formula & symmetry & case & method & net μ$_{spin}$ per cell [μ_B] & largest atomic spin magnetic moment [μ_B] \\
\hline
Ba$_{4}$IrO$_{6}$ & R$\bar{3}$c, #167 & Cs incorporated on the Ba sublattice (8-fold site), 1 in 16 & r2SCAN & 5 & 0.683 \\
Ru2Ge3 & P-4c2 & Mo substituting for Ge (5-fold site), 4.17% Mo & r2SCAN & 2 & 1.103 \\
Ca$_{2}$ScMoO$_{6}$ & C2/m, #12 & N incorporated on the O sublattice (4-fold site), 8.33% N & HSE06 & 1 & 0.799 \\
zircon-type ZrSiO$_{4}$ & - & Ir incorporated on the Zr sublattice, 1 in 6 & mBEEF & 0.999 & 0.705 \\